Computed values

Crystal; System; Method; Remark; Adsorption energy E_ads (negative = exothermic) [eV]
HCOOH adsorbed on an amorphous Al2O3 surface carrying 7.2 F per nm²; coverage 0.90 per nm², intact; RPBE-D3//r2SCAN+rVV10; "not checked against measurements; one small patch, and a learned potential made the glass; the surface is metastable, as it has a lower form"; -1.42